Calculated properties

PBEsol on HSE06 geometries predicts that a V_{O} center in rutile GeO2 in P42/mnm (+1 charge state, S = 1/2, near-C2v symmetry) (remark: this charge is never the stable one) has a net spin on all the Ge atoms of 0.51 electrons and a net spin on all the O atoms of 0.49 electrons.
HSE06 gives LaOs2Si2 in I4/mmm (remark: not checked against measurements) a product ρλ of resistivity and mean free path (constant mean free path, along a) of 25.1 ×10⁻¹⁶ Ω m², a product ρλ of resistivity and mean free path (constant mean free path, along c) of 10.1 ×10⁻¹⁶ Ω m² and a product ρλ of resistivity and mean free path (constant mean free path, averaged over directions) of 16.7 ×10⁻¹⁶ Ω m².
ωB97M-V//ωB97X-D3(BJ) gives the gas-phase dissociative electron attachment e⁻ + SnMe2I → SnMeI⁻ + CH3 (remark: not checked against measurements) a thermochemical threshold energy at 0 K of 0.03 eV.
LAK on r2SCAN geometries predicts that an O atom (bonded to 2 In and 2 Zn at 1.89 to 2.19 Å) in a-InGaZnO4 (low density, 5.24 g/cc) (defect-free, melt-quenched sample 8) (remark: such values missed their lab check; a learned potential made the glass; the sign means little, as η is near 1) has a quadrupole coupling C_Q of ¹⁷O of 1.60 MHz.
PBE0-D3(BJ) predicts that the gas-phase reaction SnH3(nPr) → SnH2 + C3H8 (remark: not checked against measurements) has a reaction enthalpy at 298 K of 58.3 kJ/mol and a reaction entropy at 298 K and 1 bar of 144 J/(mol K).
r2SCAN+rVV10 gives restructured clean m-HfO2(001) after substituting 2 F for each of 0.9 O atoms per nm² (1.05 nm² supercell) (remark: a rebuilt layer, which a real surface needn't reach; from a provisional projection) a mean F-Hf ICOHP (added F bonded to 2 Hf) of -3.80 eV and a mean F-Hf bond order ICOBI (added F bonded to 2 Hf) of 0.39.
ωB97X-D3(BJ) predicts that gaseous Al(NH2)3 (name: triamidoaluminium) has a zero-point energy of 2.074 eV.
PBEsol gives off-center O on Pt's site in PtAl in P213 (remark: not checked against measurements) a formation energy relative to that of O's most stable site (extreme Pt-rich limit, where a native defect costs no energy) of 0.00 eV, a formation energy relative to that of O's most stable site (extreme Al-rich limit, where a native defect costs no energy) of 0.00 eV and a formation energy relative to that of O's most stable site (chemical potentials midway between their two extremes) of 0.00 eV.
HSE06 on r2SCAN geometries gives a Zn atom (bonded to 4 O; 3.69 Å from the defect) at an O vacancy holding one H (charge +1; as H on metal; the missing O was bonded to 2 In and 2 Zn; nearest metals Zn at 2.2 Å, In at 2.2 Å, Zn at 2.6 Å, Zn at 2.6 Å and In at 2.7 Å) in amorphous indium gallium zinc oxide with an atomic ratio of In:Ga:Zn = 5:1:6 (remark: such values missed their lab check; a learned potential made the glass) a quadrupole coupling C_Q of ⁶⁷Zn of 15.2 MHz.
HSE06 on r2SCAN+rVV10 geometries predicts that a slab model of the tetragonal ZrO2 (110) surface (P42/nmc, free-standing, 6 cation layers) (1 O replaced with 1 NH per face per 26 Å² surface unit cell, indices based on a 3.6 × 3.6 × 5.2 Å unit cell) (remark: not checked against measurements; it may have no barrier to the lower form; sensitive to the arrangement of H; only metastable) has a magnitude of the difference between its faces' vacuum levels of 0.01 eV and a change in ionisation energy from the bare film (from the bulk band edge, mean of both faces) of -0.98 eV.
a collision-limit estimate on CCSD(T)//PBE0-D3(BJ) predicts that the gas-phase reaction GeH2(NMe2)2 → GeH2(NMe2) + NMe2 (remark: not checked against measurements) has a log10 of an upper bound on the high-pressure rate constant in s⁻¹ (200 °C) of -13.2, a log10 of an upper bound on the high-pressure rate constant in s⁻¹ (300 °C) of -7.4 and a log10 of an upper bound on the high-pressure rate constant in s⁻¹ (400 °C) of -3.3.
HSE06 predicts that the (O_{i} + Ge_{Si}) complex in β-Si3N4 (charge -1, spin 1/2, about C1 symmetry, nucleus: N with 3 Si at 1.74 to 1.75 Å, 2.54 Å from the atom with the most spin) (remark: this charge is never the stable one) has a net p spin on the atom (in its PAW sphere) of 0.037 electrons.
r2SCAN ΔSCF on r2SCAN+rVV10 geometries gives a Cl atom (bonded to Mo) of intact adsorbed MoCl5 on bare Cu(111) surface (surface concentration Γ = 1.14 nm⁻²) (remark: not checked against measurements) an initial-state part of the Cl 2p3/2 shift (relative to Cl bonded to H in gaseous HCl, after adding the adsorbate-free surface's work function) of -1.40 eV.
LAK on r2SCAN geometries predicts that an O atom (bonded to 1 In, 1 Ga and 2 Zn; 3.49 Å from the defect) at interstitial H (charge +1; as a hydroxyl; nearest metals Ga at 2.3 Å, Ga at 2.5 Å, Ga at 2.5 Å, In at 2.6 Å and Zn at 3.0 Å) in amorphous indium gallium zinc oxide with an atomic ratio of In:Ga:Zn = 2:2:1 (remark: such values missed their lab check; a learned potential made the glass) has a quadrupole coupling C_Q of ¹⁷O of 2.62 MHz.
r2SCAN predicts that B bound to the Os vacancy in OsAl in Pm-3m (B next to 7 Os and 1 Al, one Al atom moved from its own site to a site of Os, including the vacancy's formation, B taken from α-rhombohedral B, removed Os referred to the pure element) (remark: not checked against measurements) has a solution energy (without zero-point energy) of 1.91 eV.
PBEsol on r2SCAN+rVV10 geometries gives a zero-bias junction of w-Al0.67Sc0.33N(0001) with Ti-terminated TiN(111) on both sides (8 cation planes thick, ordered alloy with zigzag chains of the rarer cation, rock-salt TiN strained to fit the film, single domain, with 1/3 N added for each outermost cation at its top interface) (remark: not checked against measurements; the electrode is strained by up to 5.6%; an interface reacted) an energy difference between the polarities (polarized up minus down) of -0.59 J/m².